Calculated properties

With r2SCAN with HSE06 band edges, we obtain for N on O's site in BaZn3V2O8(OH)2 (space group R-3m) (site 6c at 0 0 0.21) (remark: By its imaginary polar vibration the perfect crystal would distort at 0 K, and these numbers are for the undistorted form) a (0/1-) thermodynamic transition level above the valence band edge of 1.70 eV and a (0/1-) thermodynamic transition level below the conduction band edge of 2.96 eV. Calculations on a pair made of Sc incorporated on the Hf sublattice and Si incorporated on the Hf sublattice in monoclinic ordered Hf0.5Zr0.5O2 (space group Pc, No. 7) (alloy in an ordered configuration) with hybrid DFT (HSE06) (remark: some electrons of Sc_Hf–Si_Hf(-2) may be the host's own) yield a (1-/2-) thermodynamic transition level above the valence band edge of 4.96 eV and a (1-/2-) thermodynamic transition level below the conduction band edge of 0.62 eV. With r2SCAN with HSE06 band edges, we obtain for O incorporated on the N sublattice in monoclinic Ga7BN8 (space group Cm, No. 8) (Wyckoff position 4b at (0.08, 0.28, 0.53)) (remark: further charges may be stable) a (1+/1-) thermodynamic transition level above the valence band edge of 3.29 eV and a (1+/1-) thermodynamic transition level below the conduction band edge of 0.10 eV. With r2SCAN with HSE06 band edges, we obtain for Sn on Cu's site in Cu6SnWS8 (space group F-43m) (remark: further charges may be stable) a (1+/0) thermodynamic transition level above the valence band edge of 1.55 eV and a (1+/0) thermodynamic transition level below the conduction band edge of 0.05 eV.